Computed values

* Ba3HfSn2O9 [No. 164]: DFT (r2SCAN) maximum phonon frequency 783 1/cm, average phonon frequency 293 1/cm, equivalent Debye temperature for the first phonon frequency moment 562 K, largest frequency gap in the phonon band structure 92 1/cm, vibrational energy at 0 K 54.5 meV per atom, constant-volume specific heat (Cv, 298 K) 0.317 kJ/(kg K)
* Ca2AlNbO6 [P21/c], electrons: r2SCAN + SOC largest ratio of power factor to scattering time at 300 K 17 ×10¹⁰ W/(m K² s), largest ratio of power factor to scattering time at 600 K 35 ×10¹⁰ W/(m K² s), largest ratio of power factor to scattering time at 900 K 40 ×10¹⁰ W/(m K² s)
* MgCoSnO4 [No. 74], evaluated at temperature T = 300 K: r2SCAN+U median phonon mean free path for heat conduction 160 nm, v_median of heat-carrying phonons 3.7 km/s, κ-weighted median phonon relaxation time 43 ps
* Sr5(PO4)3F [No. 176], evaluated at temperature T = 300 K: DFT (r2SCAN) a-axis lattice thermal conductivity of a single 100 nm grain 1.1 W/(m K), lattice thermal conductivity κL of an individual 100 nm crystallite along the b axis 1.1 W/(m K), κL ∥ c (within one 100 nm grain) 1.2 W/(m K)
* CuAu-type In0.5Ga0.5As: DFT (r2SCAN) temperature coefficient of the valence band edge at 300 K (fixed lattice) 0.12 meV/K, shift of the valence band top due to zero-point vibrations in a fixed cell 16 meV, phonon-induced shift of the valence band top at T = 300 K in a fixed cell 41 meV
* CaTe2O5 [No. 14]: DFT (r2SCAN) single-axis rms displacement u_rms (Ca, 298 K) 0.109 angstrom, single-axis rms displacement u_rms (Te, 298 K) 0.102 angstrom, single-axis rms displacement u_rms (O, 298 K) 0.125 angstrom
* Rb4PbBr6 [No. 167]: r2SCAN+rVV10 constant-volume specific heat (Cv, 298 K) 0.264 kJ/(kg K)
* Cu2Mg(PO4)2 [No. 1], evaluated at temperature T = 600 K: DFT (r2SCAN) κph ∥ a 3.5 W/(m K), κL along b 2.5 W/(m K), κ_lat (c axis) 3.0 W/(m K)
* Pr3Si6N11 [No. 100]: DFT (r2SCAN) highest polar longitudinal optical phonon frequency 1181 1/cm
* NaClO4·2H2O [No. 2], electron transport: r2SCAN + SOC largest ratio of power factor to scattering time at 300 K 3.2 ×10¹⁰ W/(m K² s), largest ratio of power factor to scattering time at 600 K 8.8 ×10¹⁰ W/(m K² s), largest ratio of power factor to scattering time at 900 K 16 ×10¹⁰ W/(m K² s)
* NaVSi2O6 [C2/c], at 600 K: r2SCAN+U frequency below which phonons contribute 50% of κL 88 1/cm, frequency below which phonons contribute 90% of κL 397 1/cm
* RbScCr2O8 [No. 12], hole transport: r2SCAN + SOC Seebeck coefficient α for a doping density of 1e+18/cm³ at 900 K 801 μV K⁻¹, Seebeck coefficient α for a doping density of 1e+19/cm³ at 900 K 602 μV K⁻¹, Seebeck coefficient α for a doping density of 1e+20/cm³ at 900 K 404 μV K⁻¹, Seebeck coefficient α for a doping density of 1e+21/cm³ at 900 K 209 μV K⁻¹
* SrCa8As6 [No. 148], evaluated at temperature T = 300 K: r2SCAN+rVV10 κph ∥ a 2.0 W/(m K), κL along b 2.0 W/(m K), κ_lat (c axis) 2.2 W/(m K)
* Heusler Ni2TiGa: DFT (r2SCAN) average on-site force constant of Ni 80 N/m, average on-site force constant of Ti 166 N/m, average on-site force constant of Ga 143 N/m
* InS [No. 58], evaluated at temperature T = 600 K: DFT (r2SCAN) κ-weighted median phonon group velocity for transport along the most conductive direction 1.6 km/s, median τph (heat carriers, highest-κ direction) 18 ps
* ordered ScSe0.2S0.8 [No. 166]: DFT (r2SCAN) percentage change in lattice constant a for a volume change of 1% 0.34, Δc/c (%) per 1% ΔV/V 0.33